First-principles data

At the DFT (PBEsol) level, Mo1 Si2 in P6222, hexagonal (C40 crystal, stretched in the [0001] direction, cell otherwise free to relax) (remark: not checked against measurements; treated as a metal, though r2SCAN gives it a small gap; in r2SCAN an instability sets in before the peak) shows an engineering tensile strain at the peak stress of 27.5 %.